{"compound": "CeGeOSe2", "space_group": "P2_1/m", "method": "r²SCAN", "free-carrier plasma frequency [eV]": 2.14, "√⟨v_F²⟩ [×10⁵ m/s]": 2.12, "ρ0 × λ [×10⁻¹⁶ Ω m²]": 33.0, "minimum plasma energy ħω_p [eV]": 0.99, "highest plasma frequency ωp in any direction [eV]": 2.61, "resistivity scaling figure of merit ρλ for the best axis [×10⁻¹⁶ Ω m²]": 25.7}
{"compound": "intermetallic ScZrGa", "space_group": "P6_3/mmc", "method": "r²SCAN", "free-carrier plasma frequency [eV]": 1.79, "√⟨v_F²⟩ [×10⁵ m/s]": 2.32, "ρ0 × λ [×10⁻¹⁶ Ω m²]": 37.8, "minimum plasma energy ħω_p [eV]": 1.70, "highest plasma frequency ωp in any direction [eV]": 1.97, "resistivity scaling figure of merit ρλ for the best axis [×10⁻¹⁶ Ω m²]": 34.0}
{"compound": "rock-salt DySb", "method": "r2SCAN+rVV10", "free-carrier plasma frequency [eV]": 2.48, "√⟨v_F²⟩ [×10⁵ m/s]": 7.77, "ρ0 × λ [×10⁻¹⁶ Ω m²]": 63.4}
{"compound": "intermetallic AgAu3Sn2", "space_group": "Cmcm", "method": "r²SCAN", "free-carrier plasma frequency [eV]": 5.65, "√⟨v_F²⟩ [×10⁵ m/s]": 8.86, "ρ0 × λ [×10⁻¹⁶ Ω m²]": 14.7, "minimum plasma energy ħω_p [eV]": 5.31, "highest plasma frequency ωp in any direction [eV]": 5.96, "resistivity scaling figure of merit ρλ for the best axis [×10⁻¹⁶ Ω m²]": 12.6}
{"compound": "hafnium nickel silicide (Hf4NiSi)", "space_group": "P4/mcc", "method": "r²SCAN", "free-carrier plasma frequency [eV]": 2.72, "√⟨v_F²⟩ [×10⁵ m/s]": 2.73, "ρ0 × λ [×10⁻¹⁶ Ω m²]": 20.4, "minimum plasma energy ħω_p [eV]": 2.21, "highest plasma frequency ωp in any direction [eV]": 3.52, "resistivity scaling figure of merit ρλ for the best axis [×10⁻¹⁶ Ω m²]": 13.2}
{"compound": "La2Au4Al3", "space_group": "Cmce", "method": "r²SCAN", "free-carrier plasma frequency [eV]": 2.77, "√⟨v_F²⟩ [×10⁵ m/s]": 3.47, "ρ0 × λ [×10⁻¹⁶ Ω m²]": 24.2, "minimum plasma energy ħω_p [eV]": 2.56, "highest plasma frequency ωp in any direction [eV]": 3.01, "resistivity scaling figure of merit ρλ for the best axis [×10⁻¹⁶ Ω m²]": 21.4}
{"compound": "intermetallic VNi3Pt", "space_group": "Cm", "method": "r²SCAN", "free-carrier plasma frequency [eV]": 3.23, "√⟨v_F²⟩ [×10⁵ m/s]": 2.16, "ρ0 × λ [×10⁻¹⁶ Ω m²]": 11.8, "minimum plasma energy ħω_p [eV]": 2.75, "highest plasma frequency ωp in any direction [eV]": 3.94, "resistivity scaling figure of merit ρλ for the best axis [×10⁻¹⁶ Ω m²]": 8.21}
{"compound": "intermetallic TaW3Mo8", "space_group": "Immm", "method": "r²SCAN", "free-carrier plasma frequency [eV]": 7.04, "√⟨v_F²⟩ [×10⁵ m/s]": 8.07, "ρ0 × λ [×10⁻¹⁶ Ω m²]": 8.43, "minimum plasma energy ħω_p [eV]": 7.00, "highest plasma frequency ωp in any direction [eV]": 7.07, "resistivity scaling figure of merit ρλ for the best axis [×10⁻¹⁶ Ω m²]": 7.96}
{"compound": "intermetallic CaY2Al6", "space_group": "P6/mmm", "method": "r²SCAN", "free-carrier plasma frequency [eV]": 4.56, "√⟨v_F²⟩ [×10⁵ m/s]": 6.68, "ρ0 × λ [×10⁻¹⁶ Ω m²]": 16.3, "minimum plasma energy ħω_p [eV]": 4.01, "highest plasma frequency ωp in any direction [eV]": 5.50, "resistivity scaling figure of merit ρλ for the best axis [×10⁻¹⁶ Ω m²]": 11.9}
{"compound": "NbSi", "space_group": "P212121", "method": "r²SCAN", "free-carrier plasma frequency [eV]": 2.17, "√⟨v_F²⟩ [×10⁵ m/s]": 2.79, "ρ0 × λ [×10⁻¹⁶ Ω m²]": 30.5, "minimum plasma energy ħω_p [eV]": 1.76, "highest plasma frequency ωp in any direction [eV]": 2.45, "resistivity scaling figure of merit ρλ for the best axis [×10⁻¹⁶ Ω m²]": 25.3}
{"compound": "intermetallic HfCo6Al5", "space_group": "Cmmm", "method": "r²SCAN", "free-carrier plasma frequency [eV]": 3.84, "√⟨v_F²⟩ [×10⁵ m/s]": 5.31, "ρ0 × λ [×10⁻¹⁶ Ω m²]": 18.1, "minimum plasma energy ħω_p [eV]": 2.35, "highest plasma frequency ωp in any direction [eV]": 4.54, "resistivity scaling figure of merit ρλ for the best axis [×10⁻¹⁶ Ω m²]": 12.9}
{"compound": "rhodium palladium germanide (RhPdGe)", "space_group": "F-43m", "method": "r²SCAN", "free-carrier plasma frequency [eV]": 5.90, "√⟨v_F²⟩ [×10⁵ m/s]": 6.94, "ρ0 × λ [×10⁻¹⁶ Ω m²]": 11.2}